{"compound": "TmHf5NiTe2", "space_group": "Amm2", "method": "r²SCAN", "theoretical density [g cm⁻³]": 12.08, "E_compound − E_competing phases [meV/atom]": 100, "N(EF) [per eV per atom]": 0.57}